First-principles data

r2SCAN with half a core hole run on low-density a-InGaZnO4 (ρ = 5.53 g/cm³), O atom (of those within 4 Å) whose 1s level changes most at an O vacancy (charge 0) (remark: such values missed their lab check; a learned potential made the glass; some sites may ionize in a larger cell; some sites include a lasting rearrangement of the glass) finished: photon energy at which the O K-edge cross-section first reaches 0.25 Mb, averaged over the 4 sites bonded to 1 In and 2 Ga (1 eV broadening, calibrated to the measured ZnO peak) = 532.32 eV, onset energy E_onset of the O K absorption edge at 0.25 Mb (average of the 7 sites with a first coordination shell of 1 In, 1 Ga and 1 Zn, 1 eV broadening, calibrated against the measured ZnO peak) = 531.50 eV, centroid of the O K-edge X-ray absorption spectrum between 528 and 548 eV, broadened by 1 eV, aligned to the experimental peak of ZnO and averaged over 32 sites = 538.78 eV, min E_centroid across 32 sites for O K-edge XAS (528–548 eV, 1 eV broadening, calibrated on the measured ZnO peak) = 538.09 eV, O K-edge absorption centroid (528–548 eV, 1 eV broadening, calibrated to the measured ZnO peak, maximum over 32 sites) = 539.46 eV, O K-edge NEXAFS centroid variability between sites (1 SD, n = 32) = 0.36 eV